formula  system  method  remark  result
CH3N(CH3)CH2C(CH3)O adsorbed on the O-precovered (6.4 nm⁻²), Al/Ni-terminated NiAl(110) surface  slab cell with a surface area of 0.94 nm²  r²SCAN+rVV10//rev-vdW-DF2  the same calculation in rev-vdW-DF2 missed its lab check on clean surfaces; the surface itself rearranges; the layer rearranges into a higher form than its reference, and a lower one may exist; the search may have missed a lower arrangement of the layer  Ead (negative = bound) -2.19 eV; coverage-induced change in adsorption energy from the clean surface (positive if weaker) -0.42 eV
CH4 on α-cristobalite SiO2 (101) with 4.9 NH2 per square nanometre  0.61 intact molecules per nm²  rev-vdW-DF2//r²SCAN+rVV10  not checked against measurements; the surface is metastable, as it has a lower form  energy of adsorption, negative when adsorption is favorable -0.18 eV
SiH3N(CH3)2 on NiSi2(111) with Si termination and an Cl precoverage of 8.7 per nm²  slab cell with a surface area of 1.15 nm²  RPBE//rev-vdW-DF2  the same calculation in rev-vdW-DF2 missed its lab check on clean surfaces; the surface itself rearranges  Ead (negative = bound) 0.19 eV
Si2H6 adsorbed on the PF3-precovered Si-terminated Mo3Si(110) surface (3.7 PF3/nm²)  slab cell with a surface area of 1.35 nm²  r²SCAN+rVV10//rev-vdW-DF2  the same calculation in rev-vdW-DF2 missed its lab check on clean surfaces; the layer rearranges into a higher form than its reference, and a lower one may exist  Ead (negative = bound) -1.04 eV
chd adsorbed on Ru(0001) precovered with 1.9 (MeCp) per nm²  1.59 nm² cell, chd: 1,3-cyclohexadiene  r²SCAN+rVV10//rev-vdW-DF2  the same calculation in rev-vdW-DF2 missed its lab check on clean surfaces  Ead (negative = bound) -2.41 eV
SiH3Cl on MnP-type RhSi(011) (axes b < a < c), Si termination, precovered with 15.2 F per nm²  slab cell with a surface area of 1.58 nm²  r²SCAN+rVV10//rev-vdW-DF2  the same calculation in rev-vdW-DF2 missed its lab check on clean surfaces; the surface itself rearranges; the layer rearranges into a lower form than its reference; an adsorbed state may be short-lived; the layer has a lower arrangement that the search missed; may include a further rebuilding of the surface; the layer is metastable  Ead (negative = bound) -0.30 eV
Al(CH3)2Cl on Al3Ti(110) with Al termination and an Ti precoverage of 17.9 per nm²  slab cell with a surface area of 1.4 nm²  r²SCAN+rVV10//rev-vdW-DF2  the same calculation in rev-vdW-DF2 missed its lab check on clean surfaces; the program warned about an electronic state; an adsorbate has partly split; an adsorbed state may be short-lived; it may split as it lands  Ead (negative = bound) -4.17 eV
atomic I on tetragonal-phase WSi2(112), Si termination, precovered by 4.8 CH3 groups per nm²  slab cell with a surface area of 1.24 nm²  RPBE//rev-vdW-DF2  the same calculation in rev-vdW-DF2 missed its lab check on clean surfaces; the surface itself rearranges  Ead (negative = bound) -0.80 eV; coverage-induced change in adsorption energy from the clean surface (positive if weaker) 1.55 eV